trigonal Rb$_{3}$Cu$_{2}$PdCl$_{9}$ (P$\bar{3}$m1) was studied in r2SCAN, where its Curie temperature equals 219 K, its mean field temperature equals 275 K, its Curie Weiss temperature equals 275 K and its magnon bandwidth equals 438 meV.